[DFT-PBE] CaCdO2 in P4/mmm, (001)-plane biaxial strain: +1.2%: strain energy = 2.372 meV per atom, mean biaxial stress (tension positive) = 2.336 GPa
[optB86b-vdW] Ga2AsBi in P-4m2: atomic volume = 22.8 Å³/atom
[DFT-HSE06] ordered AlTe0.25Se0.5S0.25 in P3m1: theoretical Eg^dir = 2.138 eV
[MACE-MPA-0 (machine-learned potential)] Li5AgO2S in P4/mmm, -0.75% uniaxial strain along [100]: atomic volume = 13.9 Å³/atom
[DFT-r2SCAN] ZrSnSe4 in P-3m1 (remark: doubtful: it includes the strain energy of another functional's geometry): ΔHf = -1.01 eV/atom
[DFT-PBE] MoPAs in Cmc21, +2.4% uniaxial strain along [100]: atomic volume = 16.2 Å³/atom
[DFT-PBE] GeHf2N4 in Pm: calculated density = 7.626 g/cc, mean NN distance = 1.959 Å, unit cell dimension a = 8.157 Å, cell length b = 3.386 Å, lattice constant c = 8.613 Å, ∠(a, c) of the conventional cell = 117.2 degrees
[DFT-PBEsol] B2CS in R3m, at a pressure of 3 GPa: hole effective mass mh* harmonically averaged over directions = 0.386 mₑ
[DFT (LDA)] Cs2Cd3N2S in P6/mmm, in the unit cell of Cs2Zn3N2S: mean NN distance = 2.382 Å, average distance from the Cd site to its 2 nearest neighbors = 1.775 Å
[rev-vdW-DF2] AlBAs2 in Pmm2: hole effective mass mh* harmonically averaged over directions = 0.464 mₑ
[DFT-PBEsol] SnSi2O6 in C2, -1.6% biaxial strain in the (001) plane: strain energy = 2.117 meV per atom, mean biaxial stress (tension positive) = -0.982 GPa
[MACE-MPA-0 (machine-learned potential)] ordered Cd0.5Zn0.5SiO3 in R3: min. optical phonon freq. at Γ (imag. as negative) = 82.87 cm^-1